DFT results

crystal	symmetry	theory	elastic shear modulus [GPa]	elastic modulus [GPa]
CrMoN₂	R3m, No. 160	DFT-r2SCAN	162	409
sodium hexafluoroniobate(V)	Fm3̄m, No. 225	DFT-r2SCAN	11	29
ZnWO₃(TeO₃)	P3, No. 143	DFT-r2SCAN	32.3	80
RbAuS	Cmcm, No. 63	r2SCAN+rVV10	10	25